Calculated properties

| compound | symmetry | case | theory | remark | result | expt. |
|---|---|---|---|---|---|---|
| B4As3Sb | Cm | - | DFT (PBEsol) | doubtful | static dielectric constant 10.6 | - |
| Pb2Mg3S4Se | Imm2 | - | DFT (PBE) | - | formation energy -0.98 eV per atom | - |
| Zr3Ag3Hg2 | Pmm2 | - | AM05 | doubtful: it includes the strain energy of another functional's geometry | formation energy -0.04 eV per atom | - |
| Pb2CaTa3O9 | P4/mmm | - | MACE-MPA-0 (machine-learned potential) | - | bulk modulus 180 GPa | - |
| FePdNiPt | P4/mmm | - | WC | - | magnetic moment 1.12 μB per atom | - |
| Zn3SSeTe | P3m1 | - | DFT (r2SCAN) | - | shear modulus (Hill average) 29.12 GPa; Young's modulus (Hill average) 75.47 GPa; elastic constant C11 102.3 GPa; elastic constant C12 44.51 GPa; elastic constant C13 35.07 GPa | - |
| BiSb7Te12 | R3m | - | PET-OMAD-S+D3(BJ) (machine-learned potential) | - | volume 29.9 Å³ per atom | - |
| BaMnPbSb | Imm2 | - | MACE-MPA-0 (machine-learned potential) | - | lowest optical phonon at the zone centre (negative if imaginary) 13.84 cm⁻¹ | - |
| wurtzite InAs | P6_3mc | - | DFT (LDA) | - | bulk modulus 59 GPa | InAs (zincblende, F-43m): bulk modulus 60 GPa |
| ordered NaGaS0.5Se1.5 | P3m1 | on the lattice of In2Ga2SSe3 | DFT (LDA) | - | density of states within about 0.2 eV of the Fermi level 1.038 states/eV per atom | - |
| ordered Ga0.75Al0.25As | Amm2 | at 6 GPa | PET-OMat-S (machine-learned potential) | - | lowest optical phonon at the zone centre (negative if imaginary) 45.01 cm⁻¹ | - |
| CdS | Fm-3m | on the lattice of CdSe | r2SCAN+D4 | - | computed band gap 0.68 eV | unstrained CdS (P63mc): band gap 2.42 eV (bulk) |
| Th2Zn | I4/mcm | - | DFT (PBEsol) | - | lowest optical phonon at the zone centre (negative if imaginary) 46.63 cm⁻¹ | - |
| anosovite-type Ta3N5 | - | -3.6% biaxial strain in the (001) plane | DFT (PBE) | - | longest distance from N to its first shell of neighbours 2.254 Å; strain normal to the (001) plane 3.195 % | - |
| BiPd | P6_3/mmc | - | WC | - | computed band gap 0.00 eV | BiPd (orthorhombic, Cmc21): band gap 0 eV (a metal, no gap) |
| ordered Cd0.5Zn0.5Te | R3m | - | DFT (PBE) | - | electron effective mass 0.06 electron masses | - |